{"compound": "RhCp adsorbed on Rh(111)", "method": "optB88-vdW//rev-vdW-DF2", "remark": "the same calculation in rev-vdW-DF2 missed its lab check", "reaction energy of formation from solid rhodium, gaseous CH4 and gaseous H2 [eV]": 5.03}
{"compound": "H adatom on Ru(0001) precovered with 11.8 Si atoms per nm²", "system": "A = 1.02 nm²", "method": "RPBE//rev-vdW-DF2", "remark": "the same calculation in rev-vdW-DF2 missed its lab check on clean surfaces; the surface itself rearranges; the layer rearranges into a lower form than its reference", "E_f [reference species: H2(g)] [eV]": -0.64, "coverage-induced change in adsorption energy from the clean surface (positive if weaker) [eV]": -0.17}
{"compound": "Co(CO)(NO) on Co(0001)", "method": "optB88-vdW//rev-vdW-DF2", "remark": "the same calculation in rev-vdW-DF2 missed its lab check; a ligand is bound by another atom than usual", "ΔEf (vs. Co(s), CH4(g), H2O(g), NH3(g), H2(g)) [eV]": 3.26}
{"compound": "Cl on O's site in amorphous Ga-Zn oxide (Ga:Zn = 5:1)", "system": "at an O site originally bonded to Ga at 1.90 Å, Ga at 1.92 Å, Zn at 2.01 Å, Zn at 2.12 Å, Fermi level at the conduction band minimum, against ½Cl2 and ½O2", "method": "HSE06 (relaxed in HSE06)", "remark": "a learned potential made the glass; not checked against measurements; one site in one model", "defect formation energy, q = +1 [eV]": 3.42, "defect formation energy, q = -1 [eV]": 3.67}
{"compound": "COOH adsorbed on Mo(110)", "method": "r2SCAN+rVV10//rev-vdW-DF2", "remark": "the same calculation in rev-vdW-DF2 missed its lab check", "formation energy relative to H2O(g), CH4(g) and H2(g) [eV]": 0.60}
{"compound": "Ru(acac) adsorbed on Al-terminated RuAl(100)", "system": "acac: acetylacetonate", "method": "rev-vdW-DF2", "remark": "this method missed its lab check", "formation energy referenced to solid Ru and gas-phase CH4, H2O and H2 [eV]": 4.02}
{"compound": "Ti(HN(CH3)2)Cp(NH) adsorbed on N/Ti-terminated TiN(100)", "method": "rev-vdW-DF2", "remark": "this method missed its lab check", "formation energy referenced to solid Ti and gas-phase CH4, NH3 and H2 [eV]": 4.56}
{"compound": "Al/Co-terminated CoAl(110) with adsorbed Co(NO)", "method": "RPBE//rev-vdW-DF2", "remark": "the same calculation in rev-vdW-DF2 missed its lab check", "formation energy referenced to solid Co and gas-phase NH3, H2O and H2 [eV]": 2.60}
{"compound": "CH3CNCH2 adsorbed on Ni/Si-terminated NiSi(111)", "method": "RPBE//rev-vdW-DF2", "remark": "the same calculation in rev-vdW-DF2 missed its lab check", "formation energy relative to CH4(g), NH3(g) and H2(g) [eV]": 3.96}
{"compound": "an O vacancy in amorphous InGaZnO4 (cooled at 270 K/ps)", "system": "mean over 5 sites with 1 In + 1 Ga + 1 Zn around the O site, Fermi level at the conduction band minimum, against ½O2", "method": "HSE06 hybrid DFT", "remark": "a learned potential made the glass; not checked against measurements", "defect formation energy, q = +2 [eV]": 3.50}
{"compound": "an interstitial O2 molecule in amorphous In-Ga-Zn oxide (In:Ga:Zn = 3:2:1)", "system": "at a site beside a void where it rests at charge 0 as a triplet O2 molecule, with O bonded to Zn at 2.36 Å, and O bonded to no metal, Fermi level at the conduction band minimum, against O2 gas", "method": "HSE06 (relaxed in HSE06)", "remark": "a learned potential made the glass; not checked against measurements, and a related check on crystals missed; without dispersion; one site in one model", "defect formation energy, q = 0 [eV]": 1.29, "defect formation energy, q = -1 [eV]": 0.68, "defect formation energy, q = -2 [eV]": 0.11}
{"compound": "Hf(N(CH3)2)2(NH) adsorbed on Hf/N-terminated HfN(100)", "method": "r2SCAN+rVV10//rev-vdW-DF2", "remark": "the same calculation in rev-vdW-DF2 missed its lab check; the program warned about an electronic state", "formation energy referenced to solid Hf and gas-phase CH4, NH3 and H2 [eV]": -0.54}
{"compound": "one added water molecule (whole or as two hydroxyls) in amorphous In-Zn oxide (In:Zn = 5:1)", "system": "at a site beside a void where it rests at charge 0 as two hydroxyls, with O bonded to In at 2.12 Å, In at 2.12 Å, In at 2.19 Å, and O bonded to Zn at 2.13 Å, Zn at 2.15 Å, In at 2.16 Å, Fermi level at the conduction band minimum, against water vapour", "method": "HISS", "remark": "a learned potential made the glass; not checked against measurements, and a related check on crystals missed; without dispersion; one site in one model", "defect formation energy, q = 0 [eV]": -1.74}
{"compound": "interstitial O in amorphous In-Ga-Zn oxide (In:Ga:Zn = 2:1:2)", "system": "at a site where it rests at charge 0 as a peroxide ion, with O bonded to Ga at 1.88 Å, Zn at 2.01 Å, and O bonded to In at 2.12 Å, Zn at 2.16 Å, In at 2.50 Å, Fermi level at the conduction band minimum, against ½O2", "method": "HSE06 hybrid DFT", "remark": "a learned potential made the glass; not checked against measurements, and a related check on crystals missed; one site in one model", "defect formation energy, q = 0 [eV]": 1.01, "defect formation energy, q = -2 [eV]": -0.63}
{"compound": "surface-bound CCN on silicon-terminated tetragonal MoSi2(112)", "method": "rev-vdW-DF2", "remark": "this method missed its lab check", "formation energy relative to CH4(g), NH3(g) and H2(g) [eV]": 3.55}
{"compound": "H_i in a-In-Ga-Zn-O (In:Ga:Zn = 2:3:1)", "system": "mean over 4 sites with 2 In around the site, Fermi level at the conduction band minimum, against ½H2", "method": "HSE06 hybrid DFT", "remark": "a learned potential made the glass; not checked against measurements", "formation energy in charge state -1 (hydride configurations only for charge -1) [eV]": 1.04}
{"compound": "molecular O2 trapped interstitially in an amorphous In/Ga/Zn oxide, In:Ga:Zn = 1:1:4", "system": "site: beside a void, species at charge 0: triplet O2, metal bonds: none for one O and Zn at 2.30 Å for the other, Fermi level: CBM, reference: O2 gas", "method": "DD-PBE0", "remark": "a learned potential made the glass; not checked against measurements, and a related check on crystals missed; without dispersion; one site in one model; includes a lasting rearrangement of the glass", "defect formation energy, q = 0 [eV]": 1.21, "defect formation energy, q = -2 [eV]": -0.73}
{"compound": "cyclo[C(CH2CH3)(O)CHCCHCH] surface species on iridium (211)", "method": "optB88-vdW//rev-vdW-DF2", "remark": "the same calculation in rev-vdW-DF2 missed its lab check", "formation energy relative to CH4(g), H2O(g) and H2(g) [eV]": 6.03}
{"compound": "Al/Ni-terminated NiAl(110) with adsorbed AlHI", "method": "rev-vdW-DF2", "remark": "this method missed its lab check", "formation energy referenced to solid aluminum and HI gas [eV]": -2.06}
{"compound": "SiHF2 adsorbed on Si-terminated IrSi(011) (axes b < a < c)", "method": "optB88-vdW//rev-vdW-DF2", "remark": "the same calculation in rev-vdW-DF2 missed its lab check", "formation energy relative to HF(g), SiH4(g) and H2(g) [eV]": -3.97}
{"compound": "CHC on Ni-terminated δ-Ni2Si(100), axes b < a < c", "method": "r2SCAN+rVV10//rev-vdW-DF2", "remark": "the same calculation in rev-vdW-DF2 missed its lab check", "formation energy relative to CH4(g) and H2(g) [eV]": 3.48}
{"compound": "one added water molecule (whole or as two hydroxyls) in amorphous Ga-Zn oxide (Ga:Zn = 1:2)", "system": "at a site beside a void where it rests at charge 0 as two hydroxyls, with O bonded to Ga at 1.90 Å, Zn at 2.02 Å, Zn at 2.43 Å, and O bonded to Zn at 1.96 Å, Zn at 1.97 Å, Fermi level at the conduction band minimum, against water vapour", "method": "HSE06 hybrid DFT", "remark": "a learned potential made the glass; not checked against measurements, and a related check on crystals missed; without dispersion; one site in one model", "defect formation energy, q = 0 [eV]": -0.52}
{"compound": "PH2 on Cu(111)", "method": "rev-vdW-DF2", "remark": "this method missed its lab check", "formation energy relative to PH3(g) and H2(g) [eV]": -0.72}
{"compound": "Al(CH3CH(CH2)CH3)(acac) adsorbed on Al/Rh-terminated RhAl(110)", "system": "acac: acetylacetonate", "method": "RPBE//rev-vdW-DF2", "remark": "the same calculation in rev-vdW-DF2 missed its lab check", "formation energy referenced to solid Al and gas-phase CH4, H2O and H2 [eV]": 7.78}